When a 3-atom Rh cluster on bare C54-TiSi2(001) (lowest form found, including any reaction with the surface) is calculated with r2SCAN+rVV10 (remark: may include a change of the surface itself; it reacts with the surface, and a lower structure may well be missing; the thin slab distorts; the surface is metastable, as it has a lower form), the net Bader charge on the cluster is -4.44 e and the adhesion energy against the free cluster frozen in this shape (positive if bound) is 20.23 eV.
We ran hybrid DFT (HSE06) on the Nb-Lu pair (Nb_Hf–Lu_Hf) in m-HfO2 (charge +1, spin 1/2, about C1 symmetry, nucleus: Hf with 7 O at 2.03 to 2.29 Å, 2.14 Å from the atom with the most spin) (remark: the isotropic part lacks core polarization) and found that its isotropic ¹⁷⁷Hf hyperfine coupling a is -18.1 MHz and its axial ¹⁷⁷Hf hyperfine coupling b (A∥ = a + 2b) is -0.81 MHz.
When Si-site Zn (Zn_Si) in 4H-CSi (space group P63mc, no. 186) (Si h site, spin polarization 2 μB at q=0, 1 μB at q=-1, metastable at q=0 and q=-1) is calculated with hybrid DFT (HSE06) (remark: the spin is unsure; such values missed their lab check), the emission width at 0 K (hole capture at charge -1) is 0.32 eV.
When the dissociation of adsorbed CH3OH to adsorbed CH3O and H on Ir(111) with 1.9 preadsorbed acetylacetonate ligands per nm² (1.61 nm² cell, acac: acetylacetonate) is calculated with harmonic transition-state theory on r2SCAN+rVV10//rev-vdW-DF2 (remark: the same calculation in rev-vdW-DF2 missed its lab check on clean surfaces' barriers; the barrier may be too high, as the path starts above the reactants' lowest state; any barrier to entering the layer is left out), the log10 of the reaction probability per collision from the gas (300 °C, if the layer doesn't block it) is -1.6.